* SnGe2Si3N8 (space group R-3m, #166), P_N (next to 1 Ge and 3 Si), sublattice concentration 1/16: GAM (remark: doubtful: it includes the strain energy of another functional's geometry) substitution energy 1.97 eV
* Ba2RaAl3Si3H3 (space group R3): HLE17 average electron effective mass 0.47 m_e
* Mg5Zn (space group Pmmm, #47), Cd_Zn, sublattice concentration 1/12: HSE substitution energy -0.04 eV
* ZrVRh6 (space group P4/mmm, #123), Mo_V, sublattice concentration 1/4: PET-OMat-S (machine-learned potential) substitution energy 0.47 eV
* InAl3Sb3As (space group P1, #1): HSE mean As–neighbor distance (4 nearest neighbors) 2.564 Å
* CdZnTe2 (space group P3m1), neutral Zn-on-Cd antisite, 36-atom cell, from the pure elements: DFT-LDA (remark: doubtful: it includes the strain energy of another functional's geometry) formation enthalpy 0.05 eV
* (10-10) Mg5Y surface (space group R32, #155), 8.0 Å slab: mTASK DOS within ~0.2 eV of EF 0.522 states/eV per atom
* (100) HgSe surface (space group Pmmn, #59), 6.5 Å slab: HSE ionization potential (IP) 6.02 eV; vs measured: HgSe (F-43m): ionisation energy 5.8 eV (photoelectric threshold)
* Pt5Ag7 (space group Pm, #6): GGA-PBEsol DOS within ~0.4 eV of EF 0.493 states/eV per atom
* Ag5Al4 (space group I4/mmm): PET-OMat-S (machine-learned potential) cell volume per atom 16.9 Å³ per atom
* Ga3Al2As2Sb3 (space group I-4m2, #119): GGA-PBEsol cell volume per atom 26.3 Å³ per atom
* (010) ScHf2Zr3N6 surface (space group C2/m, #12), 4.8 Å slab: r2SCAN+SOC E_vac − EF 3.30 eV